Simulation summary

crystal  case  functional  remark  result
water-mediated B–F bond cleavage in aqueous [B(OH)F₂–F]⁻  3 further explicit waters, in pure water, dissociative path  r²SCAN-D4/SMD//B3LYP-D4  this method missed its lab check; no saddle was found, so a constrained structure stands in for it  Gibbs energy of the first transition state relative to the separated reactants (B-F breaks, 25 °C) 81.0 kJ/mol
Ge-H scission by HF₂⁻ (aq., Ge(SiH₃)F₂-H cluster for SiGe)  microsolvated by 3 extra waters, 1 mol/L etchant, associative route  PBE0-D3(BJ)/SMD//B3LYP-D4  this method missed its lab check; no saddle was found, so a constrained structure stands in for it  Gibbs energy of the first transition state relative to the separated reactants (Ge-F forms, 25 °C) 20.1 kJ/mol
combined attack of HF and H₃O⁺ in aqueous solution that cleaves the Si–N bond at a SiH-NH vertex of the Si₄(NH)₆ cage (silicon nitride cluster model, H on the other vertices)  extra explicit H2O: 3, etchant: 1 mol/L, preassociated, mechanism: associative  ωB97M-V/SMD//B3LYP-D4  this method missed its lab check; in ωB97M-V/SMD it lies below a neighboring minimum, so is no barrier from that side  Gibbs energy of the first transition state relative to the separated reactants (Si-F forms and 3 H transfers, 25 °C) -23.4 kJ/mol; Gibbs energy of the second transition state relative to the separated reactants (Si-N breaks, 25 °C) -92.5 kJ/mol
Ge–Ge bond-breaking reaction between water and GeH₂(GeH₃)-GeH₃ (a cluster representing germanium) under aqueous conditions with NH₃ as the assisting species  direct mechanism with no adduct intermediate, 3 additional explicit waters, etchant concentration 1 mol/L  r²SCAN-D4/SMD//B3LYP-D4  this method missed its lab check; no saddle was found, so a constrained structure stands in for it  Gibbs energy of the first transition state relative to the separated reactants (Ge-O forms, Ge-Ge breaks and H transfer, 25 °C) 129.1 kJ/mol
aqueous cleavage of the Si-O bond of C8H24O4Si4 (SMILES C[Si]1(C)O[Si](C)(C)O[Si:1](C)(C)[O:2][Si](C)(C)O1, between its mapped atoms) by acid hydrolysis with H3O⁺  microsolvated by 3 extra waters, 1 mol/L etchant, associative route  PBE0-D3(BJ)/SMD//B3LYP-D4  this method missed its lab check; a structure keeps a stray imaginary mode; probably too high, as the hydronium must stay beside the bond  Gibbs energy of the first transition state relative to the separated reactants (Si-O forms and H transfer, 25 °C) 95.1 kJ/mol
hydrolysis of the Si–Ge bond in the SiGe cluster model Si(GeH₃)₃-GeH₃ by H2O in aqueous solution  adduct-free direct route in pure H₂O, 3 explicit waters in addition to the reactants  LC-ωPBE-D3(BJ)/SMD//B3LYP-D4  this method missed its lab check; no saddle was found, so a constrained structure stands in for it  Gibbs energy of the first transition state relative to the separated reactants (Si-O forms, Si-Ge breaks and H transfer, 25 °C) 155.2 kJ/mol
breaking of the Si–O bond by aqueous HF in a SiF₃-OSi(NH₂)₃ cluster representing silicon oxynitride  microsolvated by 3 extra waters, 1 mol/L etchant, associative route  r²SCAN-D4/SMD//B3LYP-D4  this method missed its lab check; no saddle was found, so a constrained structure stands in for it; in ωB97M-V/SMD it lies below a neighboring minimum, so is no barrier from that side  Gibbs energy of the first transition state relative to the separated reactants (Si-O forms, 25 °C) 2.9 kJ/mol
wet-etch step in which H₃PO₄ in water breaks the Ga-N bond of the GaN cluster model GaCl₂(H₂O)-NH₂  3 additional explicit H₂O, etchant at 1 mol L⁻¹, path starting with binding of the new group at the metal center  PBE0-D3(BJ)/SMD//B3LYP-D4  this method missed its lab check; in ωB97M-V/SMD it lies below a neighboring minimum, so is no barrier from that side; includes the metal's uptake of water; the metal may hold too few waters  Gibbs energy of the first transition state relative to the separated reactants (Ga-O forms, 25 °C) 16.9 kJ/mol